| compound | symmetry | system | theory | remark | isotropic component of the ¹⁷⁷Hf hyperfine tensor [MHz] | ¹⁷⁷Hf anisotropic hyperfine parameter b (A∥ = a + 2b) [MHz] |
|---|---|---|---|---|---|---|
| monoclinic HfO2 | P21/c | Ni on Hf's site, charge +2, spin 1, about C1 symmetry, nucleus: Hf with 7 O at 2.01 to 2.28 Å, 4.04 Å from the atom with the most spin | r2SCAN on HSE06 geometries | hardly checked against measurements for such a metal; a lower, rearranged state exists; the isotropic part lacks core polarization | -9.74 | 0.24 |